Task: estimate the r2SCAN with semicore states result for an In atom (bonded to 6 O at 2.10 to 2.45 Å) in a-InGaZnO₄ cooled at a rate of 270 × 10¹² K/s (defect-free quenched configuration #6) (remark: such values missed their lab check, which had only other elements; a learned potential made the glass).
Answer: ¹¹⁵In quadrupolar coupling constant C_Q -264 MHz